Calculations on the (1 1 1) double perovskite Ba2MoNiO6 surface in Fm-3m with r2SCAN+U+rVV10 (remark: about 1.4 eV more on a face of like energy) yield a semi-local DFT electron affinity (EA) of 2.17 eV and an ionization potential (semilocal DFT) of 4.91 eV.
With r2SCAN+rVV10, we obtain for the (1 1 1) Bi2MoO6 surface in Cmce (remark: a learned potential puts a cut that couldn't be used 0.08 J/m² lower; the crystal distorts in a learned potential) a semi-local DFT electron affinity (EA) of 5.96 eV and an ionization potential (semilocal DFT) of 6.35 eV.
With r2SCAN+rVV10, we obtain for the (110) surface of Ag2ZnSiSeS3 in Cm (remark: from the mean of two faces 0.6 eV apart; about 0.7 eV more on a face of like energy) a semi-local DFT electron affinity (EA) of 4.31 eV and an ionization potential (semilocal DFT) of 5.68 eV.
With r2SCAN+rVV10, we obtain for the (10-12) CaCrO6Te surface in P-31c a semi-local DFT electron affinity (EA) of 5.56 eV and an ionization potential (semilocal DFT) of 6.41 eV.